Computed values

reaction Rh(CH2CHCHCH2)(Cp)* → Rh(cyclo[CCHCHCHCH])(CH2CHCHCH2)* + H* on Rh(111)
functional: RPBE//rev-vdW-DF2
remark: an adsorbate's ring lies on the surface, and has nearly left its metal
activation barrier from the adsorbed reactant: 0.69 eV